compound  space group  case  method  result
Cu$_{4}$Li$_{3}$  #12  -  r2SCAN  electronic density of states near the Fermi level (within about 0.4 eV) 0.283 states/eV per atom
Ga$_{2}$Al$_{2}$NP$_{3}$  #156  -  PBEsol  V/N 17.7 Å³ per atom
KAgRuCl$_{6}$  #149  -  r2SCAN+rVV10  largest single-site spin moment (m$_{max}$) 1.269 μ_B
Zr6PtPd  Pm-3  neutral Pt vacancy, 32-atom cell  r2SCAN  average outward relaxation of the first-neighbor shell around the defect 0.071 angstrom; max. displacement of host atoms 0.072 angstrom